Calculated properties

formula  space group  system  method  remark  result
CaZn2Al2  I4/mmm  r2SCAN structure  PBEsol + Boltzmann transport with a constant mean free path  the same calculation in r2SCAN missed its lab check  normal Hall coefficient at 295 K (low field along a, negative for n-type conduction) 1.08 ×10⁻¹⁰ m³/C; 295 K low-field ordinary Hall coefficient (B along c, electrons negative, holes positive) 2.48 ×10⁻¹⁰ m³/C; ordinary ⟨R_H⟩ (295 K, B → 0, orientation average) 1.55 ×10⁻¹⁰ m³/C
diamond cubic Si  Fd-3m  interstitial Cl, charge +1  DFT-r2SCAN  rough, as an atom is too loosely held to be harmonic  longitudinal force constant Φ_L(Cl–Si) for the 2 Si atoms nearest to Cl 8.7 eV/Å²; Cl–Si bond-stretching force constant k (3rd–4th closest Si atoms) 2.4 eV/Å²
gas-phase dissociation ZrCpCl → ZrCp + Cl  -  -  CCSD(T)//ωB97X-D3(BJ)  not checked against measurements; a ground state's spin is unsure  0 K bond dissociation energy 5.66 eV
a Ge dangling bond (backed by two Ge and one O) near the interface of GeO2 on Ge(001)  -  0.9 Å into the Ge from interface 1, total charge +1, reaction: Ge-H + H on an anion → bare Ge + H2  HISS + transition-state theory with a kT/h prefactor  one path at one site in one model; the reactants have a lower arrangement; not checked against measurements  decadic logarithm of the forward rate constant in 1/s, corrected for zero-point energy, at 125 °C 1.6; decadic logarithm of the forward rate constant in 1/s, corrected for zero-point energy, at 400 °C 6.5
CHC on Rh(111) with 4.0 preadsorbed I atoms per nm²  -  slab cell with a surface area of 1.01 nm²  rev-vdW-DF2  -  shortest C-Rh distance (adsorbate C, surface Rh) 1.94 Å; C–C bond length in the adsorbate 1.39 Å; internal C-H bond length of the adsorbate 1.09 Å
the gas-phase dissociative ionization e⁻ + GaMe2(tBu) → GaMe(tBu)⁺ + CH3 + 2 e⁻  -  -  r²SCAN-D4//ωB97X-D3(BJ)  not checked against measurements  thermochemical threshold at 0 K 8.73 eV
gaseous Ta(iPr)Cl4  -  name: tetrachloro(isopropyl)tantalum  ωB97X-D3(BJ)  -  zero-point energy correction 2.697 eV
In2O3 with an amorphous structure  -  In atom (neighbours O at 2.11, 2.14, 2.20, 2.20 and 2.23 Å; H at 1.90 Å; nearest metal In at 3.11 Å; 1.9 Å from the defect) at interstitial H (charge -1; as H on metal; nearest metals In at 1.9 Å, In at 2.0 Å, In at 2.8 Å, In at 2.8 Å and In at 3.3 Å)  DFT-r2SCAN  such values missed their lab check, which had only other elements; a learned potential made the glass; usually not the lowest form at this charge  indium-115 quadrupolar coupling C_Q 78 MHz; quadrupolar asymmetry parameter η_Q 0.63
copper interstitial in amorphous Ta2O5  -  total charge +1, sample mean over the set of cells  DFT-r2SCAN  a learned potential made the glass  Q_Bader(Cu) at the saddle point of the migration path 0.80 e; M_tot (migration transition state) 0 Bohr magnetons; distance between Cu and the closest neighboring atom in the activated state of migration 1.93 Å; saddle-point strain energy of the amorphous network during migration 0.55 eV
wurtzite GaN  P63mc  P on N's site next to a vacancy of N, charge 0, spin 1/2, about Cs symmetry, nucleus: Ga with 4 N at 1.94 to 1.96 Å, 5.57 Å from the atom with the most spin, mean of 2 alike  DD-PBE0 on HSE06 geometries  -  nuclear quadrupole coupling constant (NQCC) of gallium-69 5.42 MHz; Voronoi spin population of the atom 0.005 electrons
PtAl2 intermetallic  #225  Pt on the Al site  r²SCAN + defect scattering theory  not checked against measurements; spin-orbit coupling would change it  dilute-limit defect resistivity per at.% 7.64 μΩ cm per at.%
H–Ga pair (neutral atoms, isolated)  -  lowest-lying state found, measured from the free-atom dissociation limit  scalar-relativistic r²SCAN  not checked against measurements  two-body interaction energy at 0.6 Å separation 39.80 eV; two-body interaction energy at 0.7 Å separation 23.82 eV; two-body interaction energy at 0.8 Å separation 13.86 eV; two-body interaction energy at 0.9 Å separation 7.512 eV; two-body interaction energy at 1 Å separation 3.442 eV; two-body interaction energy at 1.1 Å separation 0.839 eV
gaseous diethylzinc (ZnEt2)  -  C atom (bonded to 3 H and C; one of 2 alike), one molecule in free space  r²SCAN ΔSCF on r²SCAN+rVV10 geometries  its lab check passed, but lacked some of these elements  C 1s ionization potential (IP, relative to vacuum, aligned to one experimental line) 290.37 eV; C 1s BE shift from C with 4 bonded H neighbors in CH4 vapor -0.47 eV; initial-state contribution to the C 1s core-level shift relative to C bonded to 4 H in gas-phase CH4 0.18 eV; screening term in ΔE_B(C 1s) relative to C bound to 4 H in CH4(g) -0.65 eV
a-Si3N4 with 4.3 NH2/nm² and 4.3 NH/nm²  -  methylsilane adsorbed, in-plane cell area 1.16 nm²  ωB97M-V//r²SCAN+rVV10  not checked against measurements; one patch of a glass that a learned potential made; the slab has a lower form  non-dissociative adsorption energy (negative if bound) -0.47 eV
non-crystalline SiO2 with 4.1 surface OH groups per square nanometer  -  reaction O-H* + LaCp3 → O-La(C5H5)2* + CpH (LaCp3 = tris(cyclopentadienyl)lanthanum), cell footprint 1.45 nm², gas pressure set to 10 Pa  transition-state theory on rev-vdW-DF2//r²SCAN+rVV10  this method missed its lab check on sticking probabilities; one patch of a glass that a learned potential made; the slab has a lower form  lg(r_net / s⁻¹) per site, competing pathways excluded, T = 150 °C 4.1; lg(r_net / s⁻¹) per site, competing pathways excluded, T = 250 °C 4.1; lg(r_net / s⁻¹) per site, competing pathways excluded, T = 350 °C 3.9; lg(r_net / s⁻¹) per site, competing pathways excluded, T = 450 °C 3.5
gas-phase dissociative electron attachment e⁻ + ZnMe(OCH2CF3) → Zn(OCH2CF3)⁻ + CH3  -  -  r²SCAN-D4//ωB97X-D3(BJ)  not checked against measurements  thermochemical threshold at 0 K 1.03 eV
LiAg2Al intermetallic  #225  at the r2SCAN equilibrium geometry  r²SCAN + SOC + Boltzmann transport with a constant mean free path  not checked against measurements  three-axis average of the transverse orbital MR at a field-mean free path product of 100 T nm 0.47 %; three-axis average of the transverse orbital MR at a field-mean free path product of 1000 T nm 18 %; three-axis-averaged longitudinal orbital magnetoresistance at Bλ = 100 T·nm 0.20 %; three-axis-averaged longitudinal orbital magnetoresistance at Bλ = 1000 T·nm 8.2 %
monoclinic HfO2, space group P21/c, doped with lead (6.25% of cation sites) and containing 3.12% compensating oxygen vacancies  -  zero external stress, random alloy modelled by one Hf30Pb2O62 SQS  DFT (LDA)  -  mean static k value at fixed strain 18.6; smallest principal component of the clamped static dielectric tensor 15.9; intermediate principal value of the clamped static dielectric tensor 19.1; largest principal static relative permittivity ε^S 20.8
interstitial H near the interface of SiO2 on Si(001) under 1.5% biaxial tension  -  8.2 Å into the Si from interface 1, bonded to 2 Si at charge +1, bonded to 1 Si at charge -1, Fermi level at the VBM of Si, against H2 molecules  DFT-r2SCAN  one site in one model; not checked against measurements  ΔE_f, charge state +1 1.08 eV; ΔE_f, charge state 0 1.49 eV; ΔE_f, charge state -1 2.01 eV
bare monoclinic HfO2(-111)  -  F atom (bonded to Mo, and to Hf of the surface; one of 3 alike) of intact adsorbed MoF6, coverage 0.76 per nm²  PBEsol ΔSCF on r²SCAN+rVV10 geometries  not checked against measurements; at best metastable, as a reacted form is lower  F 1s CLS vs. Mo-bonded F in gas-phase MoF6 -2.30 eV
gas-phase dissociative ionization e⁻ + NMe2 → NMe + CH3⁺ + 2 e⁻  -  parent molecule: dimethylaminyl radical  PBE0-D3(BJ)//ωB97X-D3(BJ)  not checked against measurements  thermochemical threshold at 0 K 13.04 eV
hfac* → CF3C(O)CC(CF3)O* + H* on the Ir(211) surface  -  hfac: hexafluoroacetylacetonate  optB88-vdW//rev-vdW-DF2  not checked against measurements  energy change of the surface reaction, each species adsorbed on its own -0.25 eV
2H-MoS2  P63/mmc  O on S's site next to a vacancy of S, 2H polytype, at the measured lattice, charge 0, C3v symmetry, local vibrational mode: the highest of 2  DFT-r2SCAN  -  harmonic ¹⁶O → ¹⁸O isotope shift for the defect O atom -26.3 cm-1
HF2⁻-mediated Si–O bond scission in the SiO2 model cluster SiF3-OSi(OSiH3)3 in water  -  extra explicit waters: 3, etchant: 1 M, mechanism: associative  r²SCAN-D4/SMD//B3LYP-D4  this method missed its lab check; the change with temperature is unreliable; rough, as its top isn't a saddle  lg(k/s⁻¹) per bond from Eyring theory at 80 °C and c(etchant) = 1 mol/L 8.3
rhodium gallium arsenide Rh5Ga2As  #55  r²SCAN geometry, c < a < b setting  DFT-HSE06  -  Sharvin conductance per unit area through the (001) plane 0.463 ×10¹⁵ S/m²; Sharvin conductance per unit area through the (100) plane 0.396 ×10¹⁵ S/m²; Sharvin conductance per unit area through the (010) plane 0.353 ×10¹⁵ S/m²; Sharvin conductance per unit area through the (110) plane 0.380 ×10¹⁵ S/m²; Sharvin conductance per unit area through the (101) plane 0.434 ×10¹⁵ S/m²; Sharvin conductance per unit area through the (011) plane 0.449 ×10¹⁵ S/m²
protonolysis channel of the gas-phase Rh(CH2CHCH2)3 + CH3CH(CH3)OH reaction leading to Rh(CH3CH(CH3)O)(CH2CHCH2)2 + CH3CHCH2  -  -  PBE0-D3(BJ)//ωB97X-D3(BJ)  the same calculation in ωB97M-V missed its lab check on transition metals' reaction enthalpies  reaction enthalpy ΔH_r (298 K) 64.0 kJ/mol
Si(001)-(2×1)-Cl surface, one Ge atom located just below the surface reaction site  -  reaction SiH4(g) + Cl* → H* + SiH3Cl(g) (exchange with a surface group; the two bonds swap partners) at a surface Si atom, in-plane supercell area 2.36 nm²  HSE06-D3(BJ)//r²SCAN+rVV10  not checked against measurements  adsorption energy before reaction (negative if bound) -0.18 eV; energy of the separated products relative to the separated reactants 0.04 eV; reaction energy to the adsorbed product state, referenced to the separated reactants, before desorption 0.02 eV
amorphous oxide with a metal composition of In:Ga:Zn = 1:1:2  -  Zn atom (bonded to 4 O; 3.65 Å from the defect) at interstitial H (charge +1; as a hydroxyl; nearest metals Zn at 2.4 Å, Zn at 2.6 Å, Zn at 2.9 Å, In at 2.9 Å and In at 3.4 Å)  DFT-r2SCAN  not checked against measurements; a learned potential made the glass; without the cell's charged background, about 0.2 eV higher per unit of positive charge; with the core hole its sign may differ  ΔE_B(Zn 1s, initial state) with respect to the pristine-film Zn average -0.44 eV; initial-state Zn 1s core-level shift (CLS) from the same atom's binding energy in the pristine structure 0.11 eV
InGaZnO4 with an amorphous structure  -  O atom (bonded to 1 Ga and 3 Zn; 2.81 Å from the defect) at an O vacancy (charge +2; the missing O was bonded to 2 Ga and 1 Zn; nearest metals Ga at 2.1 Å, Zn at 2.2 Å, Ga at 2.6 Å, Zn at 3.0 Å and In at 3.2 Å)  HSE06 on r²SCAN geometries  such values missed their lab check; a learned potential made the glass  ¹⁷O C_Q -3.42 MHz
C3≡Si• dangling bond near the SiO2/4H-SiC polar-face interfaces, model 3  -  0.6 Å into the 4H-SiC from interface 1, the Si face, (0001), of 4H-SiC against SiO2, total charge +1, reaction: Si-H → bare Si + H in a nearby bond  HSE06 + transition-state theory with a kT/h prefactor  one path at one site in one model; the bonds that change differ from those named; this method missed its lab check  log10 of the ZPE-corrected reverse rate constant in s⁻¹ at 125 °C 2.3; log10 of the ZPE-corrected reverse rate constant in s⁻¹ at 400 °C 6.9
oxygen vacancy in a TiN(001)/a-HfO2/TiN(001) electrode stack  -  d = 2.0 Å from the electrode's outermost plane, interface 1, 2 Hf + 1 Ti coordination, 8.6×10¹³ cm^-2  LAK  one site in one model; only its sign was checked against measurements  ΔSBH for electrons (positive = increase in effective work function) -0.02 eV
breaking of the Ge-Sn bond in a cluster model of GeSn, GeH3-SnH3, on reaction with HF in the aqueous phase  -  with 3 extra water molecules treated explicitly, 1 mol L⁻¹ etchant, direct pathway involving no adduct  DLPNO-CCSD(T)/CBS//B3LYP-D4 plus ωB97M-V/SMD solvation  this method missed its lab check  G(reactant complex) − G(separated reactants) at 25 °C 31.9 kJ/mol; Gibbs energy of the first transition state relative to the separated reactants (Ge-F forms, Ge-Sn breaks and 2 H transfers, 25 °C) 153.6 kJ/mol; G_rel of the intermediate after bond scission and attachment of a new group to the center (25 °C, reference: separated reactants) 154.4 kJ/mol; ΔG‡ of TS2 (2 H transfers) measured from the separated reactants at 25 °C 158.9 kJ/mol; ΔG(separated reactants → product complex) at 25 °C 54.8 kJ/mol